HSE06 on r2SCAN geometries run on amorphous 1:1:4 indium-gallium-zinc oxide, O atom (bonded to 2 In and 1 Zn; to 2 In and 2 Zn without the defect; 2.25 Å from the defect) at interstitial H (charge -1; as H on metal; nearest metals Zn at 1.7 Å, In at 1.8 Å, Zn at 2.6 Å, Ga at 3.2 Å and Zn at 3.2 Å) (remark: such values missed their lab check; a learned potential made the glass; usually not the lowest form at this charge; the sign means little, as η is near 1) finished: C_Q(¹⁷O) = 4.41 MHz
r2SCAN with semicore states run on low-density amorphous InGaZnO4 (5.53 g/cm³), O atom (bonded to 4 In at 2.09 to 2.45 Å), defect-free, quenched sample 2 (remark: such values missed their lab check; a learned potential made the glass) finished: C_Q(¹⁷O) = -2.92 MHz
r2SCAN with semicore states run on amorphous In-Ga-Zn oxide (In:Ga:Zn = 1:3:2), O atom (bonded to 1 In and 3 Zn at 1.92 to 2.20 Å), defect-free, quenched sample 1 (remark: such values missed their lab check; a learned potential made the glass) finished: C_Q(¹⁷O) = 2.18 MHz
HSE06 on r2SCAN geometries run on amorphous 4:1:1 indium-gallium-zinc oxide, O atom (bonded to 3 In and 1 Ga; 3.82 Å from the defect) at interstitial H (charge -1; as a hydroxyl; nearest metals In at 2.3 Å, Zn at 2.4 Å, In at 2.6 Å, In at 2.7 Å and In at 3.4 Å) (remark: such values missed their lab check; a learned potential made the glass; it may ionize in a larger cell; metals trap two of the electrons, and in HSE06 such forms are almost never as stable as charge +1; includes a lasting rearrangement of the glass) finished: C_Q(¹⁷O) = 2.86 MHz
DFT (r2SCAN) run on amorphous In-Ga-Zn oxide (In:Ga:Zn = 5:1:3), O atom (bonded to 3 In and 1 Zn; 3.19 Å from the defect) at an O vacancy (charge 0; the missing O was bonded to 3 In and 1 Ga; nearest metals In at 2.0 Å, In at 2.1 Å, In at 2.3 Å, Ga at 2.6 Å and In at 3.5 Å) (remark: such values missed their lab check; a learned potential made the glass; it may ionize in a larger cell) finished: C_Q(¹⁷O) = 1.68 MHz, electric-field-gradient (EFG) asymmetry η = 0.72
LAK on r2SCAN geometries run on amorphous In-Ga-Zn oxide (In:Ga:Zn = 3:1:2), O atom (bonded to 1 In, 1 Ga and 1 Zn at 1.83 to 2.21 Å), defect-free, quenched sample 1 (remark: such values missed their lab check; a learned potential made the glass) finished: C_Q(¹⁷O) = 2.79 MHz
HSE06 on r2SCAN geometries run on amorphous InGaO_x (In/Ga = 1/5), O atom (bonded to 1 In and 2 Ga; 2.81 Å from the defect) at interstitial H (charge -1; as H on metal; nearest metals Ga at 1.6 Å, In at 2.5 Å, Ga at 3.0 Å, Ga at 3.2 Å and Ga at 3.5 Å) (remark: such values missed their lab check; a learned potential made the glass; usually not the lowest form at this charge) finished: C_Q(¹⁷O) = 6.30 MHz
HSE06 on r2SCAN geometries run on amorphous 1:3:6 indium-gallium-zinc oxide, O atom (bonded to 1 Ga and 2 Zn; 3.26 Å from the defect) at interstitial H (charge -1; as a hydroxyl; nearest metals Ga at 2.3 Å, Zn at 2.4 Å, Zn at 2.5 Å, Zn at 2.6 Å and Zn at 2.6 Å) (remark: such values missed their lab check; a learned potential made the glass; metals trap two of the electrons, and in HSE06 such forms are almost never as stable as charge +1; includes a lasting rearrangement of the glass; the sign means little, as η is near 1) finished: C_Q(¹⁷O) = -4.21 MHz
HSE06 on r2SCAN geometries run on amorphous InGaO_x (In/Ga = 1/1), O atom (bonded to 4 In; 3.27 Å from the defect) at interstitial H (charge -1; as a hydroxyl; nearest metals Ga at 2.5 Å, In at 2.6 Å, In at 2.8 Å, In at 2.9 Å and In at 3.0 Å) (remark: such values missed their lab check; a learned potential made the glass; metals trap two of the electrons, and in HSE06 such forms are almost never as stable as charge +1; includes a lasting rearrangement of the glass) finished: C_Q(¹⁷O) = 2.36 MHz
HSE06 on r2SCAN geometries run on amorphous 2:1:1 indium-gallium-zinc oxide, O atom (neighbours Zn at 2.05 Å (which has 4 O), Ga at 2.08 Å (4 O), In at 2.16 Å (6 O), In at 2.19 Å (6 O); 3.81 Å from the defect) at interstitial H (charge -1; as H on metal; nearest metals Ga at 1.8 Å, In at 2.1 Å, Zn at 2.6 Å, Zn at 2.7 Å and In at 3.0 Å) (remark: such values missed their lab check; a learned potential made the glass; usually not the lowest form at this charge) finished: C_Q(¹⁷O) = 1.39 MHz, electric-field-gradient (EFG) asymmetry η = 0.10
DFT (r2SCAN) run on amorphous In-Ga-Zn oxide (In:Ga:Zn = 2:1:3), O atom (bonded to 3 In; to 4 In without the defect; 3.02 Å from the defect) at an O vacancy holding one H (charge -1; as H on metal; the missing O was bonded to 2 In and 2 Zn; nearest metals Zn at 1.9 Å, In at 1.9 Å, Zn at 2.3 Å, In at 2.6 Å and Zn at 3.7 Å) (remark: such values missed their lab check; a learned potential made the glass; it may ionize in a larger cell; metals trap two of the electrons, and in HSE06 such forms are almost never as stable as charge +1) finished: C_Q(¹⁷O) = 3.37 MHz, electric-field-gradient (EFG) asymmetry η = 0.29
HSE06 on r2SCAN geometries run on amorphous In-Zn oxide (In:Zn = 1:5), O atom (bonded to 4 Zn; 3.41 Å from the defect) at interstitial H (charge -1; as H on metal; nearest metals Zn at 1.6 Å, Zn at 1.9 Å, Zn at 2.4 Å, Zn at 2.4 Å and Zn at 2.9 Å) (remark: such values missed their lab check; a learned potential made the glass; usually not the lowest form at this charge) finished: C_Q(¹⁷O) = 2.28 MHz
LAK on r2SCAN geometries run on amorphous InGaO_x (In/Ga = 1/2), O atom (bonded to 1 In and 2 Ga; 2.93 Å from the defect) at interstitial H (charge -1; as H on metal; nearest metals In at 1.8 Å, Ga at 1.9 Å, Ga at 3.2 Å, In at 3.3 Å and Ga at 3.7 Å) (remark: such values missed their lab check; a learned potential made the glass; usually not the lowest form at this charge) finished: C_Q(¹⁷O) = 4.24 MHz
HSE06 on r2SCAN geometries run on amorphous InZnO_x (In/Zn = 5/1), O atom (bonded to 3 In at 2.12 to 2.18 Å), defect-free, quenched sample 1 (remark: such values missed their lab check; a learned potential made the glass) finished: C_Q(¹⁷O) = 6.17 MHz
LAK on r2SCAN geometries run on amorphous 5:1:6 indium-gallium-zinc oxide, O atom (bonded to 1 In and 3 Zn; 3.71 Å from the defect) at interstitial H (charge +1; as a hydroxyl; nearest metals In at 2.5 Å, In at 2.7 Å, In at 2.7 Å, Zn at 2.8 Å and Zn at 3.0 Å) (remark: such values missed their lab check; a learned potential made the glass) finished: C_Q(¹⁷O) = -1.67 MHz
HSE06 on r2SCAN geometries run on amorphous In-Ga-Zn oxide (In:Ga:Zn = 3:2:1), O atom (bonded to 3 In; 2.92 Å from the defect) at an O vacancy (charge +2; the missing O was bonded to 2 In, 1 Ga and 1 Zn; nearest metals Zn at 2.5 Å, In at 2.8 Å, Ga at 2.8 Å, In at 3.3 Å and In at 3.5 Å) (remark: such values missed their lab check; a learned potential made the glass; includes a lasting rearrangement of the glass) finished: C_Q(¹⁷O) = 5.37 MHz
DFT (r2SCAN) run on amorphous InZnO_x (In/Zn = 1/2), O atom (bonded to 2 In and 2 Zn; 3.92 Å from the defect) at interstitial H (charge -1; as a hydroxyl; nearest metals Zn at 2.3 Å, Zn at 2.4 Å, Zn at 2.5 Å, In at 2.8 Å and Zn at 3.0 Å) (remark: such values missed their lab check; a learned potential made the glass; metals trap two of the electrons, and in HSE06 such forms are almost never as stable as charge +1) finished: C_Q(¹⁷O) = 1.92 MHz, electric-field-gradient (EFG) asymmetry η = 0.69
HSE06 on r2SCAN geometries run on amorphous In2O3 (a-In2O3), O atom (bonded to 3 In; 3.83 Å from the defect) (the lower in coupling of 2 such) at an O vacancy (charge +2; the missing O was bonded to 3 In; nearest metals In at 2.4 Å, In at 2.6 Å, In at 2.8 Å, In at 3.8 Å and In at 3.9 Å) (remark: such values missed their lab check; a learned potential made the glass) finished: C_Q(¹⁷O) = 3.46 MHz